| Compound | Case | Theory | net spin moment [μ_B/atom] |
|---|---|---|---|
| intermetallic Fe2Co3 | (0001) slab, about 8 Å thick ({111} on the underlying cubic axes) | WC | 2.09 |
| Sm2CN2O2 | (11-20) slab, about 10 Å thick, with Y for the outermost Sm | DFT (PBEsol) | 0.86 |